DFT results

formula  system  functional  remark  segregation energy relative to the equivalent site in bulk RuAl (negative if bound), most stable site [eV]
Mg substituting for Al at the Σ3 (111)[1-10] symmetric tilt grain boundary in CsCl-type RuAl  1.62 solute atoms per nm²  RPBE  not checked against measurements  -0.96